Calculated properties

| Crystal | System | Method | Remark | O 1s core ionization energy (relative to the vacuum level of the surface with no adsorbate, calibrated using one experimental peak) [eV] |
|---|---|---|---|---|
| clean β-Si3N4(0001) surface | O atom (in OH; bonded to H, and to Si of the surface; donating an H bond to N) of reacted HCOOH (split into OH (on Si) and CHO (on N and Si)), coverage 0.67 per nm² | PBEsol ΔSCF on r2SCAN+rVV10 geometries | its lab check passed, but had no case like this; the surface is metastable, as it has a lower form; other products may be lower | 537.51 |